Calculated properties

model SiOCH: methylated a-SiO2, 2.8 Si-CH3 nm⁻², 1.4 OH nm⁻², reaction O-[C3H9Si]* + Ru(dmpd)2 → O-Ru(dmpd)* + [C3H9Si]dmpd (Ru(dmpd)2 = bis(2,4-dimethylpentadienyl)ruthenium) at a full inhibitor layer of (dimethylamino)trimethylsilane (bound by SiMe3(NMe2) + H* → SiC3H9* + C2H7N; 0.7 per nm²), 1.45 nm² supercell
functional: r2SCAN+rVV10
remark: not checked against measurements; from a constrained structure, not a true saddle; one patch of a glass that a learned potential made; the slab may have a lower form
transition-state energy relative to the separated reactants: 2.26 eV
activation energy from the adsorbed state: 2.92 eV

aqueous-phase conversion of [NbOF4(H2O)]⁻ to [NbOF4(OH)]²⁻ with release of H⁺
functional: ωB97M-V/SMD//B3LYP-D4 with no outer waters and a literature proton hydration energy
remark: this method missed its lab check; the method's mean absolute error on like measurements is 4.1 log units
pKa value at 25 °C: 9.0
Δ_rG⦵(25 °C): 51.3 kJ/mol